formula & functional & zero-spin state above the triplet [eV] \\
\hline
NV⁻ in 3C-SiC with back Sn+Sn+Sn at (−0.3, −0.3, −2)% strain & r2SCAN energies of spin-polarised determinants & 0.17 \\